Calculations on CmAs (Fm-3m, cubic) with PBEsol yield an atomic volume of 24.6 Å³ per atom.
With MS2, we obtain for Ga<sub>3</sub>Co (100) (P4<sub>2</sub>/mnm, tetragonal) (6.2 Å slab) a work function of 4.35 eV.
With PBEsol, we obtain for V<sub>2</sub>TiN (100) (P4/nmm, tetragonal) (4.5 Å slab) a DOS within ~0.2 eV of E<sub>F</sub> of 0.944 states/eV per atom.
With MACE-MPA-0 (machine-learned potential), we obtain for In<sub>4</sub>Mo<sub>2</sub>Sc (I4/mmm, tetragonal) an elastic stiffness c44 of 31.18 GPa, a highest Γ-point phonon frequency of the simulation cell of 191.2 cm^-1 and a ν<sub>H</sub> of 0.345.